HSE06+D3 predicts that AgNCO in P21/m (at 3 GPa) has a theoretical band-gap energy of 4.55 eV.
vdW-DF2 gives MnIr2Al in P4/mmm a magnetic moment per atom of 1.00 μ_B/atom.
r2SCAN predicts that Sn8S4SeTe3 in C2/m ([001] axis strained uniaxially by +1%) has a cell volume per atom of 27.7 Å³/atom.
PBEsol predicts that Pd2Al in P6_3/mmc has a cell volume per atom of 14.3 Å³/atom.